Relaxed structures from a DFT study of one impact of a neutral 25 eV Kr atom on initially bare Si(100), with buckled dimers (p(2×2)), after adding 10.2 Cl per nm²; incident along the normal, aimed at a point 0.1 Å from the highest Si atom, on a line that passes 1.85 Å from Cl 1.0 Å above the top and 0.10 Å from Si at the top

They can include metastable forms, forms that only their symmetry keeps from distorting, and reference structures, such as a clean host or a free molecule. Many lattices were held, and may come from another functional. Learned potentials proposed many of the starting structures, and made any amorphous part.

A slab after an impact (22 Cl, 32 H and 143 Si atoms), relaxed in r2SCAN with the first 64 atoms held:
197
Lattice="10.8715 10.8715 0 -10.8715 10.8715 0 0 0 29.7" pbc="T T F"
H -1.903 3.509 2
H 3.515 3.532 2.007
H -0.791 4.621 2
H 4.622 4.638 2.007
H -4.622 6.233 2.007
H 0.791 6.251 2
H -3.515 7.339 2.007
H 1.903 7.362 2
H -7.338 8.945 2
H 3.533 8.945 2
H -1.92 8.968 2.007
H 8.951 8.968 2.007
H -6.227 10.056 2
H -0.814 10.074 2.007
H 4.644 10.056 2
H 10.057 10.074 2.007
H -10.057 11.669 2.007
H -4.644 11.687 2
H 0.814 11.669 2.007
H 6.227 11.687 2
H -8.951 12.775 2.007
H -3.533 12.798 2
H 1.92 12.775 2.007
H 7.338 12.798 2
H -1.903 14.381 2
H 3.515 14.404 2.007
H -0.791 15.492 2
H 4.621 15.51 2.007
H -4.622 17.105 2.007
H 0.791 17.123 2
H -3.515 18.211 2.007
H 1.903 18.234 2
Si 0 0 2.928
Si -2.718 2.718 2.928
Si 2.718 2.718 2.928
Si -5.436 5.436 2.928
Si 0 5.436 2.928
Si 5.436 5.436 2.928
Si -8.154 8.154 2.928
Si -2.718 8.154 2.928
Si 2.718 8.154 2.928
Si 8.154 8.154 2.928
Si -5.436 10.872 2.928
Si 0 10.872 2.928
Si 5.436 10.872 2.928
Si -2.718 13.589 2.928
Si 2.718 13.589 2.928
Si 0 16.307 2.928
Si -1.359 1.359 4.287
Si -4.077 4.077 4.287
Si 1.359 4.077 4.287
Si -6.795 6.795 4.287
Si -1.359 6.795 4.287
Si 4.077 6.795 4.287
Si -9.513 9.513 4.287
Si -4.077 9.513 4.287
Si 1.359 9.513 4.287
Si 6.795 9.513 4.287
Si -6.795 12.231 4.287
Si -1.359 12.231 4.287
Si 4.077 12.231 4.287
Si -4.077 14.948 4.287
Si 1.359 14.948 4.287
Si -1.359 17.666 4.287
Si 0.002 2.726 5.635
Si -2.72 5.435 5.626
Si -5.434 8.154 5.635
Si -0.003 8.159 5.628
Si 5.433 8.167 5.638
Si -8.158 10.881 5.622
Si -2.714 10.863 5.644
Si 2.711 10.889 5.631
Si 8.153 10.859 5.649
Si -5.43 13.58 5.635
Si 0.003 13.6 5.648
Si 5.443 13.571 5.642
Si -2.709 16.298 5.635
Si -0.004 19.018 5.629
Si 2.712 5.439 5.65
Si 2.71 16.303 5.657
Si 1.358 1.356 6.979
Si -1.348 4.102 6.976
Si -4.073 6.781 6.981
Si 1.359 6.84 6.994
Si -6.796 9.53 6.961
Si -1.34 9.513 7.001
Si 4.097 9.569 6.98
Si -4.089 12.207 6.996
Si 1.368 12.244 7.001
Si 6.784 12.2 7.016
Si -6.8 14.923 6.984
Si -1.358 14.949 7.016
Si 4.086 14.927 6.993
Si -4.075 17.654 6.963
Si 1.321 17.669 7.006
Si -1.355 20.362 6.995
Si -2.684 2.695 8.293
Si -0.009 5.484 8.339
Si -2.704 8.133 8.329
Si -8.164 8.188 8.292
Si 2.719 8.257 8.309
Si -10.845 10.845 8.328
Si -2.721 13.555 8.336
Si -5.439 16.3 8.302
Si 5.451 16.282 8.337
Si -2.736 19.003 8.338
Si -5.459 10.855 8.363
Si 0.014 10.891 8.358
Si 5.416 10.873 8.443
Si -8.145 13.551 8.355
Si 2.742 13.575 8.374
Si -0.047 16.337 8.409
Si 1.366 4.101 9.626
Si 4.072 6.864 9.575
Si 9.532 12.199 9.643
Si 4.039 17.678 9.598
Si -4.003 4.046 9.658
Si -1.327 6.861 9.747
Si -4.093 9.449 9.662
Si 6.78 9.428 9.738
Si -9.472 9.527 9.716
Si 1.449 9.651 9.746
Si -1.381 12.193 9.723
Si -4.119 14.891 9.65
Si 1.361 14.944 9.678
Si -6.831 12.161 9.778
Si 4.09 12.285 9.847
Si -1.464 17.682 9.796
Si 0.067 2.69 10.94
Si 2.726 5.525 10.899
Si -2.65 5.394 11.039
Si -5.439 8.063 10.993
Si 0.081 8.29 11.034
Si -2.79 10.786 11.042
Si 8.161 10.837 10.987
Si -0.049 13.637 11.017
Si 2.732 16.322 10.988
Si 0.013 19.064 11.038
Si 5.379 8.078 11.108
Si -5.488 13.586 11.063
Si 5.545 13.642 11.141
Si -2.929 16.285 11.102
Si -8.133 10.784 11.236
Si 2.699 11.024 11.296
Si -4.512 6.242 12.149
Si 4.603 15.513 12.241
Si -1.237 4.041 12.338
Si 4.252 4.4 12.271
Si 6.036 6.137 12.346
Si 1.433 6.888 12.336
Si -1.535 14.904 12.339
Si -1.193 9.702 12.412
Si 9.691 9.713 12.354
Si -4.174 12.131 12.377
Si 6.943 12.231 12.421
Si 1.243 17.578 12.359
Si 1.494 1.562 12.463
Si -6.796 9.19 12.516
Si 4.147 9.531 12.49
Si 1.308 12.577 12.64
Si 0.547 5.057 13.412
Si -0.343 0.667 13.64
Si -2.123 2.297 13.618
Si 2.374 3.544 13.571
Si -2.441 13.153 13.576
Si 0.043 15.999 13.623
Si -5.449 10.673 13.741
Si -0.606 11.613 13.716
Cl -2.131 19.297 13.662
Si 2.796 8.148 13.801
Cl -1.686 8.227 13.783
Si 5.512 10.964 13.771
Si 2.914 18.329 13.783
Si 1.77 14.481 14.124
Cl -4.184 6.431 14.191
Si 3.639 16.022 14.314
Cl -4.46 17.264 14.366
Cl 4.227 12.328 14.645
Cl 1.682 9.55 14.847
Cl -6.765 11.767 14.87
Cl -4.183 9.84 15.113
Cl 6.46 10.095 15.363
Cl -3.059 13.776 15.443
Cl -0.607 16.769 15.421
Cl -2.621 2.841 15.541
Cl 2.297 19.264 15.516
Cl -0.049 0.117 15.599
Cl 2.471 3.317 15.636
Si 3.344 6.717 15.634
Cl -0.781 11.122 15.717
Cl 1.428 13.67 16
Cl 1.502 6.513 16.551
Si 4.255 16.112 16.626
Cl 4.536 7.607 17.046
Cl -5.434 6.831 17.125
Cl 5.163 14.421 17.305
Cl 2.533 16.384 17.69
